Computed values

r²SCAN+rVV10 gives the orthorhombic CaZrO<sub>3</sub>(010)/fcc Cu(100) interface (remark: this method missed its lab check) an out-of-plane high-frequency dielectric constant of the film of 4.23.
r²SCAN+rVV10 with HSE06 band edges gives the ML BiOCl/Ti(0001) interface (remark: the sheet didn't stay whole; this method failed a lab check: a barrier's change between two contacts, against spectra) a φ<sub>Bp</sub> of 1.098 eV.